First-principles data

With derived from a search for surface states (r²SCAN+rVV10), we obtain for Mg₆SbAsN₂ in Fm-3m a bulk bandgap retention at the surface with a semilocal functional of 76 %. With derived from a search for surface states (r²SCAN), we obtain for Mg3ZnO4 in P63/mmc a bulk bandgap retention at the surface with a semilocal functional of 99 %. With derived from a search for surface states (r²SCAN+rVV10), we obtain for CaPbS₂ in Fd-3m a bulk bandgap retention at the surface with a semilocal functional of 100 %. With derived from a search for surface states (r²SCAN), we obtain for InAlP2 in Pmn21 (remark: may differ on a face or cut of like energy) a bulk bandgap retention at the surface with a semilocal functional of 82 %. Calculations on BaBAsO5 in P3121 with derived from a search for surface states (r²SCAN) yield a bulk bandgap retention at the surface with a semilocal functional of 94 %. With derived from a search for surface states (r²SCAN), we obtain for ilmenite-type MgGeO₃ a bulk bandgap retention at the surface with a semilocal functional of 95 %. Calculations on Ga3AlN4 in Cmc21 with derived from a search for surface states (r²SCAN) (remark: may differ on a face or cut of like energy) yield a bulk bandgap retention at the surface with a semilocal functional of 82 %. Calculations on SrSiO₂(OH)₂ in Fdd2 with derived from a search for surface states (r²SCAN) (remark: a learned potential puts a cut that couldn't be used 0.06 J/m² lower) yield a bulk bandgap retention at the surface with a semilocal functional of 89 %. Calculations on Ca₂BiI in C2/c with derived from a search for surface states (r²SCAN) (remark: may differ on a face or cut of like energy; a narrow gap among heavy atoms, without spin-orbit coupling) yield a bulk bandgap retention at the surface with a semilocal functional of 100 %. With derived from a search for surface states (r²SCAN), we obtain for SrBePF in P4/nmm a bulk bandgap retention at the surface with a semilocal functional of 98 %. With derived from a search for surface states (r²SCAN+rVV10), we obtain for Al₂BiAs in I-42d (remark: may differ on a face or cut of like energy; a narrow gap among heavy atoms, without spin-orbit coupling) a bulk bandgap retention at the surface with a semilocal functional of 69 %. Calculations on BeCdSn₂P₄ in I-4 with derived from a search for surface states (r²SCAN) (remark: may differ on a face or cut of like energy) yield a bulk bandgap retention at the surface with a semilocal functional of 59 %. Calculations on ZnSO₄ in Cmcm with derived from a search for surface states (r²SCAN) (remark: may differ on a face or cut of like energy) yield a bulk bandgap retention at the surface with a semilocal functional of 98 %. With derived from a search for surface states (r²SCAN), we obtain for zircon-type YAsO₄ a bulk bandgap retention at the surface with a semilocal functional of 92 %. With derived from a search for surface states (r²SCAN), we obtain for rock-salt GaN in Fm-3m a bulk bandgap retention at the surface with a semilocal functional of 53 %. Calculations on AgZnBeAlTe4 in Pc with derived from a search for surface states (r²SCAN+rVV10) (remark: may differ on a face or cut of like energy) yield a bulk bandgap retention at the surface with a semilocal functional of 100 %. Calculations on PbI₂ in Fd-3m with derived from a search for surface states (r²SCAN+rVV10) (remark: may differ on a face or cut of like energy) yield a bulk bandgap retention at the surface with a semilocal functional of 85 %. Calculations on Mg₃In₂AlP₃Se₂S in Pmn2₁ with derived from a search for surface states (r²SCAN+rVV10) yield a bulk bandgap retention at the surface with a semilocal functional of 99 %. With derived from a search for surface states (r²SCAN+rVV10), we obtain for CaMg₂Te₃ in P6₃/mmc (remark: may differ on a face or cut of like energy) a bulk bandgap retention at the surface with a semilocal functional of 100 %. With derived from a search for surface states (r²SCAN), we obtain for CaSi₄O₉ in P2₁ a bulk bandgap retention at the surface with a semilocal functional of 97 %. With derived from a search for surface states (r²SCAN), we obtain for ZnInGaP4H4 in P-421m a bulk bandgap retention at the surface with a semilocal functional of 100 %. Calculations on Be₂TeSe in Pna2₁ with derived from a search for surface states (r²SCAN+rVV10) (remark: may differ on a face or cut of like energy) yield a bulk bandgap retention at the surface with a semilocal functional of 93 %. With derived from a search for surface states (r²SCAN), we obtain for Cu₃Al₃Si₅P₈Se₄ in I-4 a bulk bandgap retention at the surface with a semilocal functional of 100 %. With derived from a search for surface states (r²SCAN+rVV10), we obtain for La₃AsTe₃ in R3c a bulk bandgap retention at the surface with a semilocal functional of 97 %. Calculations on CaDy₂Se₄ in P2/m with derived from a search for surface states (r²SCAN+rVV10) (remark: 4f levels left out) yield a bulk bandgap retention at the surface with a semilocal functional of 100 %. Calculations on β-Y₂Si₂O₇ with derived from a search for surface states (r²SCAN) yield a bulk bandgap retention at the surface with a semilocal functional of 88 %. With derived from a search for surface states (r²SCAN+rVV10), we obtain for wurtzite BeTe in P63mc (remark: may differ on a face or cut of like energy) a bulk bandgap retention at the surface with a semilocal functional of 92 %. With derived from a search for surface states (r²SCAN), we obtain for Ba₂(AsO₄)Cl in Pbcm a bulk bandgap retention at the surface with a semilocal functional of 96 %. With derived from a search for surface states (r²SCAN), we obtain for MgO in Fm-3m a bulk bandgap retention at the surface with a semilocal functional of 76 %. With derived from a search for surface states (r²SCAN), we obtain for Al₂Ge₃O₉ in P321 (remark: may differ on a face or cut of like energy) a bulk bandgap retention at the surface with a semilocal functional of 52 %. With derived from a search for surface states (r²SCAN), we obtain for chalcopyrite GaAlAs₂ (remark: may differ on a face or cut of like energy) a bulk bandgap retention at the surface with a semilocal functional of 73 %. Calculations on beta-NaFeO2-type MgSiN₂ with derived from a search for surface states (r²SCAN) (remark: may differ on a face or cut of like energy) yield a bulk bandgap retention at the surface with a semilocal functional of 57 %.